Computed values

* trigonal Y2AlGaW2O12 (P-3), fixed Sc2AlGaW2O12 cell: DD-r2SCANH calculated band gap Eg 5.47 eV
* rhombohedral perovskite BiAlO3, ε_biax = +2.4% in the (11-20) plane: LDA calculated lowest direct bandgap 2.960 eV
* Cs2Ag2Cd2Te3Se (C2): PBEsol directional harmonic mean hole mass ⟨1/mh*⟩⁻¹ 0.381 m0, Hill shear modulus 10.09 GPa, Hill Young's modulus EH 26.59 GPa, Poisson's ratio from the Hill-averaged bulk and shear moduli 0.317, longitudinal wave velocity of the polycrystalline aggregate 2.462 km/s
* tetragonal Mg2CdZnO4 (P4mm), ε_biax = -3% in the (001) plane: PBEsol V/N 10.6 Å³ per atom
* hexagonal CuSn (P6/mmm): SOGGA lowest zone-center optical phonon frequency (negative if imaginary) 28.38 1/cm
* tetragonal In2GaP2As (I-4m2), ε_biax = -1.5% in the (001) plane: PBEsol V/N 24.0 Å³ per atom
* orthorhombic Zr2TiV3O2 (Imm2): PBEsol density of electronic states g(E) within roughly 0.4 eV on either side of the Fermi level 0.937 states/eV per atom, highest Γ-point phonon frequency of the simulation cell 536.4 1/cm
* tetragonal Y2SiTe (I4_1/amd): PBEsol (remark: doubtful) phonon resistivity ρph perpendicular to c at T = 300 K 36.33 uOhm cm, ρph(300 K) along c 32.63 uOhm cm, λ 0.125, electron mean free path λ (300 K) 17.24 nm
* orthorhombic tantalum pentoxide (Pmmn), at p = 5 GPa: HSE06 largest Ta–ligand distance in the first coordination shell 2.183 Å, relative volume variation -2.132 %
* monoclinic MgCd2HgSSe3 (Pm): LDA electron band mass 0.07 m0
* monoclinic Ba2AgAuO4 (C2/m), shear strain of +1.12% between the [100] and [001] directions: HSE06 calculated band gap Eg 2.15 eV
* tetragonal CuAgHgSnS4 (I-4), ε_biax = +1.5% in the (001) plane: r2SCAN a-axis length 5.823 Å, unit-cell parameter c 10.90 Å, volumetric mass density 5.564 g/cm3, average nearest-neighbour interatomic distance 2.384 Å, smallest first-neighbour distance of tin 2.443 Å, largest Sn–ligand distance in the first coordination shell 2.443 Å
* VMo3 (Immm): HSE03 density of electronic states g(E) within roughly 0.2 eV on either side of the Fermi level 0.387 states/eV per atom, average vF 7.842 10⁵ m/s
* SrNaN (I4mm): LDA electron band mass 0.14 m0
* trigonal NaInZrF6 (P312), fixed NaInTiF6 cell: HISS calculated band gap Eg 5.71 eV
* orthorhombic TiNbPd4 (Pmmm): PBEsol (remark: without LO-TO splitting) maximum zone-center phonon frequency (no LO-TO splitting) 229 1/cm
* tetragonal Sc4Mo4Sn3Ge (I4mm), fixed Sc4Nb4Sn3Ge cell: HSE06 density of electronic states g(E) within roughly 0.4 eV on either side of the Fermi level 0.648 states/eV per atom
* monoclinic PtSSe (C2/m), ε_biax = +2.4% in the (100) plane: PET-OMat-S+D3(BJ) (machine-learned potential) V/N 21.0 Å³ per atom
* antiperovskite ZnCo3N: MACE-MPA-0 (machine-learned potential) (remark: doubtful: the cell and its end members may not have kept one structure) energy relative to the composition-weighted average of Co4N and Zn4N in their Pm-3m forms -225.9 meV atom⁻¹
* CrCo2Al (Fm-3m), +2% biaxial strain in the (001) plane, other dimensions held: HSE06 (remark: doubtful; without LO-TO splitting) maximum zone-center phonon frequency (no LO-TO splitting) 344 1/cm
* rhombohedral Zn4STe3 (R3m): PBEsol formation energy from the elements -0.46 eV/atom
* RhCuTe4 (P2/m), at 4 GPa: r2SCAN V/N 23.5 Å³ per atom
* monoclinic Sr4Sn4As3P (Cm): r2SCAN V/N 29.6 Å³ per atom
* tetragonal VTa2B2 (P4/mbm): HSE06 V/N 11.6 Å³ per atom